First-principles data

crystal	symmetry	case	method	remark	result
V$_{3}$Cr$_{2}$Al	P4/mmm, #123	-	PBEsol	without LO-TO splitting	maximum zone-center phonon frequency (no LO-TO splitting) 367 cm⁻¹
YTiBr$_{6}$	Fm$\bar{3}$m, #225	-	SevenNet-l3i5 (machine-learned potential)	-	G$_{H}$ 15.36 GPa; E$_{Hill}$ 39.58 GPa; elastic modulus C$_{11}$ 77.09 GPa; elastic modulus C$_{12}$ 8.33 GPa; elastic modulus C$_{44}$ 8.33 GPa; ν$_{H}$ 0.289
Fe$_{2}$Co$_{4}$AlGe	P4/nmm, #129	-	r2SCAN	-	magnetization M 1.38 Bohr magnetons per atom
CrAl	P4/nmm	-	PBEsol	-	volume 12.8 Å3/atom
Zr$_{2}$As$_{2}$Te	Immm, #71	-	PET-OMat-S (machine-learned potential)	-	compression modulus 57 GPa
C16H12N8Se2	P-1	-	r²SCAN+D3(BJ)	doubtful	hole effective mass (harmonic mean over directions) 4.048 m0
Mn$_{3}$Fe$_{3}$PdNi	Cmcm, #63	-	r2SCAN	doubtful: it includes the strain energy of another functional's geometry	formation energy from the elements 0.01 eV atom⁻¹
Hf$_{2}$PtNiGe$_{2}$	R3m, #160	-	LDA	-	hole effective mass (harmonic mean over directions) 0.569 m0
Yb$_{2}$NiPdSb$_{2}$	P$\bar{4}$m2, #115	-	HSEsol	doubtful: the run may have ended in a false, metastable or unconverged electronic or spin state	magnetization M 0.05 Bohr magnetons per atom
MgCdPt4Ga2	Cmmm	-	r²SCAN+rVV10	-	formation energy from the elements -0.61 eV atom⁻¹
MgBi2O4	C2/m	-	r²SCAN0+SOC	-	volume 14.4 Å3/atom
GaAl$_{2}$P$_{3}$	P3m1, #156	uniaxially strained by +1.6% along [0001]	PBEsol+D3(BJ)	-	volume 20.3 Å3/atom
Gd$_{2}$CN$_{2}$O$_{2}$	P$\bar{3}$m1, #164	-	optB86b-vdW+U+SOC	-	largest on-site spin moment 6.801 μB; maximum on-site orbital magnetic moment (absolute value) 0.008 μB
TiMnPd$_{6}$	P4/mmm, #123	at 10 GPa	OFR2	-	magnetization M 0.53 Bohr magnetons per atom
MnRhCoAl	F-43m	-	PBEsol+DMFT	-	largest long-lived d-shell local moment in the paramagnetic state 3.547 μB; maximum instantaneous local moment of a d shell 3.715 μB
TiCoCuZn	F-43m	-	r2SCAN	-	magnetization M 0.39 Bohr magnetons per atom
Li$_{5}$PSe	P4/mmm, #123	-	PBEsol	-	elastic modulus C$_{13}$ 25.29 GPa; elastic modulus C$_{33}$ 68.26 GPa; elastic modulus C$_{44}$ 48.35 GPa; ν$_{H}$ 0.163; longitudinal sound velocity v$_{l}$ (polycrystalline) 6.158 km/s; aggregate shear-wave velocity V$_{S}$ 3.909 km/s
Ag$_{7}$Cu	Fm$\bar{3}$m, #225	-	PBEsol	-	formation energy from the elements 0.04 eV atom⁻¹
CsBrI$_{6}$	R$\bar{3}$m, #166	-	r2SCAN	-	formation energy from the elements -0.67 eV atom⁻¹
AgTeO$_{3}$	P2$_{1}$/m, #11	-	B1WC	-	calculated min. direct gap 2.483 eV
Hf$_{4}$FeZn$_{3}$	P4/mmm, #123	spins antiparallel between neighbouring (100) planes	r2SCAN	-	magnetization M 0.00 Bohr magnetons per atom
C$_{4}$H$_{8}$N$_{10}$O$_{8}$	P$\bar{1}$, #2	at 2 GPa	PET-OMat-S+D3(BJ) (machine-learned potential)	-	lowest optical-branch frequency at the BZ center (negative for an imaginary mode) 57.79 cm⁻¹
RhSn4	P3121	+2% biaxial strain in the (11-20) plane, other dimensions held	HSE06	-	density of states within about 0.4 eV of the Fermi energy 0.256 states/eV per atom; strain energy per atom 10.79 meV per atom; half-trace of the in-plane stress tensor (compression negative) 3.573 GPa
AgCuCl6	R-3	at 1.5 GPa	r2SCAN	-	volume 21.2 Å3/atom